DFT results

Q: What does r2SCAN meta-GGA give for interstitial hydrogen near the interface between amorphous Al2O3 and the underlying amorphous SiO2 (3.0 Å from interface 1 in a-Al2O3, bonded to 1 O for q = +1 and to 2 Al for q = -1) (remark: one site in one model; shallow levels aren't counted; its depth differs with its charge)?
A: The stable charge with the Fermi level at the VBM of amorphous Al2O3 is 1 e and the stable charge with the Fermi level at the CBM of amorphous Al2O3 is -1 e.